compound, symmetry, system, method, cell volume per atom [Å³/atom]
Ti4Mo3, "C2/m, no. 12", +1.5% biaxial strain in the (100) plane, EAM (force field), 17.1
ScCu2O4, "I41/a, no. 88", -, PBEsol, 9.7